First-principles data

HSE06 ΔSCF on r²SCAN+rVV10 geometries run on H–Si(100)(2×1) with one Si–H bond per dimer atom, Si atom (in C8H11O2Si; bonded to 2 O and C, and to Si of the surface) of the adsorbed product of the step Si-H* + SiPh(OMe)3 → Si-SiPh(OMe)2* + MeOH, coverage 0.85 per nm² (remark: not checked against measurements; the product may have lower forms) finished: core-level Si 2p3/2 binding-energy shift (relative to Si bonded to 3 O and C in gaseous SiPh(OMe)3) = -1.55 eV
r²SCAN ΔSCF on r²SCAN+rVV10 geometries run on (101)-oriented α-cristobalite SiO2 with a single-silanol surface concentration of 4.9 × 10¹⁴ cm⁻², Si atom (in C4H12NSi; bonded to N and 2 C, and to O of the surface) of the adsorbed product of the step O-H* + SiMe2(NMe2)2 → O-SiMe2(NMe2)* + HNMe2, coverage 0.61 per nm² (remark: not checked against measurements; the product may have lower forms) finished: Si 2p3/2 XPS peak shift in binding energy, referenced to the Si site bonded to 2 N and 2 C in SiMe2(NMe2)2 gas = 1.09 eV, initial-state part of the Si 2p3/2 shift (relative to Si bonded to 2 N and 2 C in gaseous SiMe2(NMe2)2) = 1.51 eV, final-state (screening) part of the Si 2p3/2 shift (relative to Si bonded to 2 N and 2 C in gaseous SiMe2(NMe2)2) = -0.42 eV